Simulation summary

r2SCAN predicts that rhombohedral Mg2NBr (R-3m) (remark: doubtful) has a harmonic mean of the directional hole effective masses of 0.631 mₑ. optB88-vdW predicts that monoclinic CdZn3W4O16 (P2) has a calculated bandgap energy of 2.94 eV. HSE06 predicts that orthorhombic NiAgCu3 (Imm2) (-3% isotropic strain within the (001) plane) has a calculated bandgap energy of 0.00 eV. r2SCAN gives rhombohedral AgGaSe2 (R-3m) a calculated bandgap energy of 0.00 eV. Experimentally, AgGaSe2 (chalcopyrite, I-42d) has a band gap of 1.83 eV (300 K).